{"formula": "monoclinic MgTl₂Cl₄", "sg": "C2/m", "xc": "GGA-PBEsol", "volume [Å³/atom]": 25.9}
{"formula": "rhombohedral PtNi₃(112̄0) slab", "sg": "R3̄m", "case": "film thickness 3.9 Å", "xc": "PBEsol+SOC", "density of states within about 0.2 eV of the Fermi level [states/eV per atom]": 1.764, "largest spin moment on one atom [μB]": 0.819, "largest orbital moment on one atom, in size [μB]": 0.094}
{"formula": "CrCo5", "sg": "Amm2", "xc": "MEAM (force field)", "volume [Å³/atom]": 11.1}
{"formula": "karrooite (MgTi₂O₅)", "case": "substitutional Ga on the Mg site (GaMg), 1-in-6 replacement", "xc": "LDA", "remark": "doubtful", "net spin moment of the cell [μB]": 0.122, "largest spin moment on one atom [μB]": 0.025}
{"formula": "monoclinic Ti₆C₃N₂(110) slab", "sg": "C2/m", "case": "film thickness 13.0 Å", "xc": "r²SCAN", "density of states within about 0.2 eV of the Fermi level [states/eV per atom]": 0.438}
{"formula": "cubic Pt₇Cu", "sg": "Fm3̄m", "case": "substitutional Ge on the Cu site (GeCu), 1-in-4 replacement", "xc": "GGA-PBEsol", "density of states within about 0.4 eV of the Fermi level [states/eV per atom]": 1.097}
{"formula": "tetragonal ordered Ge₀.₄Si₀.₆", "sg": "I4₁", "case": "substitutional Ga on the Si site (GaSi) (next to 1 Ge and 3 Si), 1-in-24 replacement", "xc": "PET-MAD-S 1.6 (machine-learned potential)", "substitution energy [eV]": 0.08}
{"formula": "tetragonal Ti₄WCo₃", "sg": "P4/mmm", "xc": "EAM (force field)", "shear modulus (Hill average) [GPa]": 50.30, "Young's modulus (Hill average) [GPa]": 135.4, "elastic constant C11 [GPa]": 176.3, "elastic constant C12 [GPa]": 130.8, "elastic constant C13 [GPa]": 133.7, "elastic constant C33 [GPa]": 168.6}
{"formula": "hexagonal PtAu", "sg": "P6₃/mmc", "xc": "HSE", "calculated band gap [eV]": 0.00, "lab value": "Au0.5Pt0.5 (alloy): band gap 0 eV (metallic, no gap)"}
{"formula": "rhombohedral Nb₂CSb", "sg": "R3̄m", "xc": "GGA-PBEsol", "bulk modulus [GPa]": 179}
{"formula": "orthorhombic Ag₂GeSTe₂(010) slab", "sg": "Cmc2₁", "case": "film thickness 7.3 Å", "xc": "TM", "ionization energy [eV]": 5.25}
{"formula": "monoclinic VSnS₄(001) slab", "sg": "P2₁/c", "case": "film thickness 9.3 Å", "xc": "r²SCAN", "remark": "doubtful", "surface energy [J/m2]": 0.24}
{"formula": "CsCl-type PdAl", "case": "substitutional Ni on the Pd site (NiPd), 1-in-16 replacement", "xc": "r²SCAN", "density of states within about 0.4 eV of the Fermi level [states/eV per atom]": 0.327}
{"formula": "HfTi2O", "sg": "Cmmm", "xc": "r2SCAN+D3(BJ)", "formation energy [eV/atom]": -1.59}
{"formula": "Sn2GeSi3N8", "sg": "R3m", "case": "Sb substituting for Sn (4-fold site), 1 in 4", "xc": "r²SCAN", "substitution energy [eV]": 2.27}
{"formula": "monoclinic TiHfTaSe₆", "sg": "Cm", "case": "free-standing 2D crystal, layer number N = 1", "xc": "r2SCAN+D3(BJ)+SOC", "work function [eV]": 5.08}